tetragonal FrNbS4Tl2 in I-42m, -1.6% [110] uniaxial strain / r²SCAN / lowest optical phonon at the zone centre (negative if imaginary): 24.14 cm⁻¹ / mean electronic relative permittivity: 5.045 / long-wavelength refractive index (mean over directions): 2.246
tetragonal P2ScZr in I41/amd / PET-OMAD-S (machine-learned potential) / lowest optical phonon at the zone centre (negative if imaginary): 119.7 cm⁻¹
tetragonal HgMgTe2 in P-4m2, (001) plane strained biaxially by -1% / HSE06 / lowest optical phonon at the zone centre (negative if imaginary): 33.74 cm⁻¹
rhombohedral MgO4Zn3 in R-3m, at 4 GPa / PBEsol / lowest optical phonon at the zone centre (negative if imaginary): 103.4 cm⁻¹ / mean lattice thermal conductivity at 300 K: 7.648 W/(m K) / lattice thermal conductivity across the c axis at 300 K: 8.336 W/(m K) / lattice thermal conductivity along the c axis at 300 K: 6.272 W/(m K) / mean lattice thermal conductivity at 300 K with a single isotope of each element: 7.781 W/(m K)
trigonal AlAsGaN in P3m1 / HSE06 / lowest optical phonon at the zone centre (negative if imaginary): 53.02 cm⁻¹
Pt2Si in I4/mmm, +3.6% shear strain between [110] and [001] / optB88-vdW / lowest optical phonon at the zone centre (negative if imaginary): 118.8 cm⁻¹
tetragonal AgGe2LiSr in I-4m2 / r²SCAN / lowest optical phonon at the zone centre (negative if imaginary): 82.54 cm⁻¹
Heusler Co2FeGe, +2.4% [110] uniaxial strain / SevenNet-0 (machine-learned potential) / lowest optical phonon at the zone centre (negative if imaginary): 89.45 cm⁻¹
rhombohedral Ba2IO6Tl in R3, at the lattice parameters of Sr2TlIO6 / PBEsol / lowest optical phonon at the zone centre (negative if imaginary): -74.91 cm⁻¹ / mean electronic relative permittivity: 5.492 / long-wavelength refractive index (mean over directions): 2.344
trigonal CGe3Sn2 in P3m1, (10-10) plane strained biaxially by +2.4% / PBEsol / lowest optical phonon at the zone centre (negative if imaginary): 44.49 cm⁻¹
tetragonal HgRhZr2 in P4/mmm / PBEsol / lowest optical phonon at the zone centre (negative if imaginary): 78.28 cm⁻¹
trigonal As3Ga5InSb3 in P3m1 / PET-MAD-S 1.6 (machine-learned potential) / lowest optical phonon at the zone centre (negative if imaginary): 30.45 cm⁻¹ / mean lattice thermal conductivity at 300 K: 15.07 W/(m K) / lattice thermal conductivity across the c axis at 300 K: 17.28 W/(m K) / lattice thermal conductivity along the c axis at 300 K: 10.64 W/(m K) / mean lattice thermal conductivity at 300 K with a single isotope of each element: 15.27 W/(m K)
monoclinic MgS6Sr5 in C2/m, +1.2% [010] uniaxial strain / PET-OMat-S (machine-learned potential) / lowest optical phonon at the zone centre (negative if imaginary): 69.05 cm⁻¹
rhombohedral Br2Sr2Te in R-3m, +1.5% [0001] uniaxial strain / r2SCAN+D3(BJ) / lowest optical phonon at the zone centre (negative if imaginary): 53.84 cm⁻¹
HBr phase III in Cmc21 / vdW-DF-cx / lowest optical phonon at the zone centre (negative if imaginary): 44.88 cm⁻¹
trigonal Li2S3SeTa2 in P3m1 / PET-OMat-S (machine-learned potential) / lowest optical phonon at the zone centre (negative if imaginary): 43.09 cm⁻¹